Computed values

m-HfO2, Si substituting for Hf next to Si substituting for Hf, charge -1, spin 1/2, about C1 symmetry, nucleus: Hf with 7 O at 2.04 to 2.23 Å, 3.46 Å from the atom with the most spin / r2SCAN on HSE06 geometries (remark: this charge is never the stable one; the isotropic part lacks core polarization) / Hf-177 isotropic HFCC: 11.1 MHz / axial part (A∥ − A_iso)/2 of the ¹⁷⁷Hf hyperfine tensor: 0.76 MHz